Simulation summary

DFT-r2SCAN run on low-density amorphous InGaZnO4 (5.24 g/cm³), O atom (bonded to 2 Ga and 1 Zn at 1.83 to 1.94 Å), undefected host, quenched structure no. 4 (remark: such values missed their lab check; a learned potential made the glass) finished: nuclear quadrupole coupling constant C_Q of ¹⁷O = 4.89 MHz, EFG asymmetry parameter η = 0.67
r²SCAN+rVV10 run on 0.25 ML O(hcp)/Ru(0001)-(2×2), O atom (in C5O5W; bonded to C, and to Ru of the surface; one of 2 alike) of reacted W(CO)6 (split into C5O5W (on Ru) and CO (on Ru)), areal coverage of 0.99 per square nanometer (remark: other products may be lower) finished: d_O-C = 1.23 Å, bond length between adsorbate O and surface Ru = 2.13 Å, Δz above the uppermost heavy atom of the adsorbate-free surface = 0.9 Å
rev-vdW-DF2//r²SCAN+rVV10 run on W(110) (clean surface), reaction AlMe2(OiPr) → AlC4H10O* + CH3* (AlMe2(OiPr) = isopropoxodimethylaluminium) at a full inhibitor layer of aniline (bound by aniline → C6H6N* + ½ H2; 2.0 per nm²), less one molecule per cell,, lateral cell area: 1.48 nm² (remark: not checked against measurements; from a constrained structure, not a true saddle) finished: transition-state energy referenced to the reactants at infinite separation = -2.55 eV, change in transition-state energy due to the inhibitor (inhibited − uninhibited, most favorable site on each) = 0.00 eV
optB88-vdW//rev-vdW-DF2 run on H-transfer step from adsorbed CH3 to the Ir(211) surface, CH3* → CH2* + H* (remark: not checked against measurements) finished: ΔEr (each adsorbed species calculated separately) = -0.43 eV
DFT-HSE06 run on wurtzite-type AlN with boron substituted on 4.17% and gadolinium on 4.17% of the cation sites, zero stress, single Al44B2Gd2N48 SQS, monodomain state (remark: not checked against measurements) finished: piezoelectric tensor element e33 = 1.53 C/m², piezoelectric tensor element e31 = -0.58 C/m², piezoelectric tensor element e15 = -0.33 C/m², e31,f piezoelectric coefficient of a substrate-clamped film = -1.06 C/m²
a collision-limit estimate on PBE0-D3(BJ) run on gas-phase reaction [Mg(OtBu)2]2 → 2 Mg(OtBu)2 (remark: not checked against measurements) finished: log10(k∞,max/s⁻¹) at 200 °C = -13.8, log10(k∞,max/s⁻¹) at 300 °C = -7.9, log10(k∞,max/s⁻¹) at 400 °C = -3.8
r²SCAN+rVV10//PBE0-D3(BJ) run on gas-phase reaction cyclo[C(CHCH2)CHCHCHCHCH] → cyclo[C(CHCH)CHCHCHCHCH] + H (remark: not checked against measurements) finished: heat of reaction, ΔH, at 298 K = 441.8 kJ mol⁻¹
rev-vdW-DF2 run on elementary step Rh(CH2CHCH2)(CO)2* + * → Rh(CH2CHCH2)(CO)* + CO* on Rh(111) (remark: this method puts whole depositions too far uphill) finished: ΔEr (each adsorbed species calculated separately) = -0.11 eV
optB86b-vdW on r²SCAN geometries run on Ti2CN (I4_1/amd, tetragonal), Ag hopping between interstitial positions, ordered alloy (remark: not checked against measurements) finished: migration energy along [100] = 1.79 eV, 3D migration barrier = 1.81 eV, E_sol of Ag at the highest saddle point (μ_Ag = E_bulk) = 12.21 eV, energy of the true interstitial relative to the lowest-energy configuration, in which it occupies a host site = 0.96 eV, migration barrier for purely interstitial diffusion, without occupying a host lattice site = 0.85 eV
CCSD(T)//ωB97X-D3(BJ) run on gas-phase ion-pair formation e⁻ + AuMe → Au⁻ + CH3⁺ + e⁻ (remark: not checked against measurements) finished: thermochemical reaction threshold ΔE(0 K) = 10.20 eV
r²SCAN+rVV10 run on clean Si(111)-2x2, adatom model, neutral Ge atom on Si's site, 1.54 nm² slab cell (remark: this method missed its lab check) finished: segregation energy from the sixth atomic layer to an adatom's place (negative if favourable) = -0.31 eV, segregation energy from the sixth atomic layer to the top atomic layer (a site that bears an adatom) (negative if favourable) = -0.12 eV, segregation energy from the sixth atomic layer to the top atomic layer (a threefold site) (negative if favourable) = -0.31 eV, segregation energy from the sixth atomic layer to the second atomic layer, negative if favourable = -0.03 eV, E(layer 3) − E(layer 6) = -0.03 eV
r²SCAN+rVV10 run on wurtzite GaN with Sc on 45.8% of the cation sites, stress-free, one quasi-random Ga26Sc22N48 cell, uniform polarization reversal through the layered hexagonal structure finished: half of the polarisation reversal 2P_s along the c-axis = 107.4 μC/cm², anion switching displacement relative to the cations (mean) = 1.102 Å, path-averaged effective charge of an anion = -3.06 e
r²SCAN on r²SCAN+rVV10 geometries run on α-cristobalite SiO2(101) with 4.9 single silanols per nm², N atom (in C8H19HfN2; bonded to 2 C and Hf; accepting an H bond from O) of the adsorbed product of the step O-Hf(NEt2)3* → O-Hf(NEt2)(NEtCHMe)* + HNEt2 (earlier: Hf(NEt2)4 binds at O-H and loses NEt2 as HNEt2), coverage 0.61 per nm² (remark: the product may have lower forms) finished: Bader atomic charge q(N) in the electronic ground state = -1.29 e, Bader atomic charge q(N) in the core-hole final state, hole charge counted = -1.20 e, ΔN_Bader of the adsorbate (core-hole state minus ground state, overestimates charge transfer) = 0.17
DFT-r2SCAN run on La_Si in the Ru(0001)/a-SiO2/Ru(0001) stack with 1.1 excess O per nm², N = 10.5×10¹³ cm⁻², a-SiO2 site coordinated to 4 O, 9.6 Å from the electrode's outermost plane at interface 1 (remark: one site in one model) finished: equilibrium defect charge state at the electrode's Fermi level = -1 e, Bader charge transfer from defect to electrode, in electrons gained by the electrode = -0.54, Bader partial charge of La = 2.16 e, shortest bond length of the La atom, to O = 2.16 Å
ωB97M-V//ωB97X-D3(BJ) run on the gas-phase ion-pair formation e⁻ + NbO(OH)3 → NbO(OH)2⁺ + OH⁻ + e⁻ (remark: not checked against measurements) finished: thermochemical reaction threshold ΔE(0 K) = 11.02 eV
harmonic transition-state theory on rev-vdW-DF2 run on SiH3OC(CH3)(CHC(CH3)(O))_ad → acac_ad + SiH3_ad on RuSi(110) (CsCl prototype, Ru/Si termination), acac: acetylacetonate (remark: this method missed its lab check on barriers; a lower, chelated state may have been missed; it probably has a faster way to split) finished: lg(k_fwd/s⁻¹) at 200 °C = 4.3, lg(k_fwd/s⁻¹) at 300 °C = 5.9, lg(k_fwd/s⁻¹) at 400 °C = 7.0
DFT-HSE06 run on V_Si near the interface of Si0.75Ge0.25 grown pseudomorphically on Si(001), 7.5 Å into the Si from interface 1, at a site bonded to 4 Si, Fermi level at the VBM of Si0.75Ge0.25, against Si (remark: one site in one model; not checked against measurements) finished: formation energy (q = +2) = 4.49 eV, formation energy (q = +1) = 4.32 eV, formation energy (q = 0) = 4.22 eV, formation energy (q = -1) = 4.69 eV, formation energy (q = -2) = 5.31 eV
optB88-vdW//rev-vdW-DF2 run on the reaction CH3N(CH3)CH2C(CH3)(O)O* → CH3N(CH2)CH2C(CH3)(O)O* + H* on Cu(111) (remark: not checked against measurements) finished: ΔEr (each adsorbed species calculated separately) = 0.70 eV
one-shot HSE06 on r²SCAN+rVV10 orbitals and geometries run on M-phase (P21/c) HfO2 (110) film with 8 layers of metal ions and vacuum on both sides, O → 2 F substitution, 2 per 38 Å² on each side (remark: not checked against measurements; the k-mesh can miss a band edge) finished: electron affinity measured from the bulk EC to the mean of the two surface vacuum levels = 4.81 eV
B3LYP-D4/C-PCM run on second intermediate in the NH3-assisted hydrolysis of the Si–N bond of SiF3-N(SiH3)2 (silicon nitride cluster model) in aqueous solution, 3 further explicit waters, etchant at 1 mol/L, associative path; at this point: adduct finished: length of the Si–N bond to the leaving group = 1.741 Å, length of the new Si-O bond = 1.690 Å, angle θ between the newly formed bond and the bond to the leaving group (LG) = 122 °
DD-r²SCAN run on zircon-type hafnium silicate, Cu_Hf defect, ground-state configuration in each charge state (remark: not checked against measurements) finished: (2-/3-) defect level above the top of the valence band = 6.49 eV, pressure coefficient of ε(-2/-3) − EV = 55 meV/GPa, pressure coefficient of the (-2/-3) transition level relative to the conduction band, as depth below the CBM = -31 meV/GPa
LC-ωPBE-D3(BJ)/SMD//B3LYP-D4 with no outer waters run on aqueous conversion of [TeO(OH)2(H2O)] (seesaw, singlet) to [Te(OH)4] (seesaw, singlet), atom balance closed with H2O(liq) (remark: not checked against measurements) finished: standard Gibbs free energy change at 25 °C = 0.2 kJ mol⁻¹
HSE06 ΔSCF on r²SCAN geometries run on cubic indium oxide, N_i defect, charge +3, atom: In with 6 O at 2.08 to 2.43 Å, 2.8 Å from the defect (remark: such values missed their lab check, which had only other elements) finished: In 3d core-level shift relative to the same site in the perfect crystal = 1.37 eV, In 3d binding energy minus its site-averaged value in the defect-free lattice = 1.33 eV
optB88-vdW//rev-vdW-DF2 run on reaction Ru(EtCp)2* + H* → Ru(EtCp)* + EtCpH* on Al-terminated RuAl(100), EtCpH: 1-ethylcyclopentadiene (remark: the same calculation in rev-vdW-DF2 missed its lab check; only an estimate, as no saddle converged) finished: ETS − EIS, with the reactants adsorbed separately as the initial state = 2.31 eV
rev-vdW-DF2 run on CH3C(N)N adsorbed on the Al/Co termination of CoAl(110) (remark: this method missed its lab check) finished: E_f [CH4(g)/NH3(g)/H2(g) reference] = 1.73 eV
ωB97M-V/C-PCM//B3LYP-D4 run on NH3 attack on a TaO(OH)2-OTaO(OH)2 cluster representing Ta2O5 with Ta–O bond rupture in aqueous medium, 3 additional explicit water molecules, 1 M etchant, pathway in which the metal first binds the incoming group (remark: this method missed its lab check; the metal has fewer neighbors than in many solids, so may react far more easily than its film; the metal may hold too few waters; ωB97M-V's barriers on metals are below measured ones; forms with a further bridge, which can be much lower, were left out) finished: free energy of activation ΔG_act (25 °C, max. rise from reactants or any prior minimum) = 86.0 kJ mol⁻¹, log10 of the Eyring rate constant per bond (s⁻¹) at 25 °C and 1 M etchant = -2.3
r²SCAN+rVV10 run on M-phase (P21/c) HfO2 (001) film with 6 layers of metal ions and vacuum on both sides, 2×1 cell, bare, doped with 1 La for Hf and 1 interstitial H per 53 Å² cell, dopants in the second cation layer (remark: not checked against measurements; includes a lasting rearrangement of the host; includes a move of the H to the surface; the k-mesh can miss a band edge) finished: ionization energy of the surface near the dopants = 7.19 eV, VBM depth below the far-side vacuum level = 7.41 eV, χ (dopant-side surface) = 3.01 eV, electron affinity χ on the far side of the film = 3.23 eV, theoretical band gap Eg (counting any surface states) = 4.18 eV
harmonic transition-state theory on optB88-vdW//rev-vdW-DF2 run on the reaction Ni(iPr-amd)* + H* → Ni* + HiPr-amd* on Al/Ni-terminated NiAl(110), HiPr-amd: N,N'-diisopropylacetamidine, iPr-amd: N,N'-diisopropylacetamidinate (remark: the same calculation in rev-vdW-DF2 missed its lab check on barriers; the saddle is only one stage's, and another may be higher; a much lower path may exist; DFT didn't follow the whole path) finished: log10 of the forward reaction rate per site in s⁻¹ at unit coverages and 200 °C = -1.7, log10 of the forward reaction rate per site in s⁻¹ at unit coverages and 300 °C = 0.9, log10 of the forward reaction rate per site in s⁻¹ at unit coverages and 400 °C = 2.8, common logarithm of the rate constant of the back reaction in s⁻¹ per site, at 300 °C and unit coverages = 5.4
r²SCAN + Boltzmann transport with a constant mean free path run on La2Ni5C3 (lanthanum nickel carbide) (P4/mbm, tetragonal), r2SCAN-relaxed structure (remark: this method missed its lab check) finished: apparent carrier concentration from the magnitude of the mean Hall coefficient at 295 K = 0.178 ×10²² cm⁻³, carrier Hall mobility normalised to a mean free path of 1 nm at 295 K = 4.52 cm² V⁻¹ s⁻¹
RPBE//r²SCAN+rVV10 run on Si(001)-(2×1) with spectator H adatoms and a single P atom buried directly below the reaction site, reaction Cl* + H* → HCl(g) (recombinative desorption) at the two atoms of one dimer (Si-Cl and Si-H), 2.36 nm² slab cell (remark: r2SCAN+rVV10 missed its lab check on barriers) finished: activation energy Ea = 1.85 eV, reverse activation barrier measured from the adsorbed final state = 0.25 eV, overall barrier height, largest energy difference between any state and a later, higher one, counting desorption = 1.85 eV
r²SCAN+rVV10//rev-vdW-DF2 run on solid Ga(C4H10O)Cl3 (C4H10O has SMILES CCOCC), molecular crystal, space group P21/c, 4 formula units per primitive cell, hypothetical packing copied from the Al analogue (remark: the same calculation in rev-vdW-DF2 missed its lab check on differences between like compounds) finished: static sublimation energy without vibrational contributions = 94.2 kJ mol⁻¹, subl. enthalpy (298 K) = 90.0 kJ mol⁻¹
HSE06 ΔSCF on r²SCAN geometries run on Ga-Zn-O in the amorphous phase (Ga:Zn at. ratio 1:1), O atom (of a hydroxyl; neighbours Zn at 1.95 Å (which has 4 O), Zn at 1.95 Å (4 O), Zn at 2.35 Å (4 O); H at 0.970 Å; 0.97 Å from the defect) at interstitial H (charge +1; as a hydroxyl; nearest metals Zn at 2.3 Å, Zn at 2.4 Å, Zn at 2.5 Å, Zn at 2.8 Å and Zn at 3.2 Å) (remark: a learned potential made the glass; without the cell's charged background, about 0.2 eV higher per unit of positive charge) finished: EB(O 1s) − ⟨EB(O 1s, defect-free film)⟩ = 1.76 eV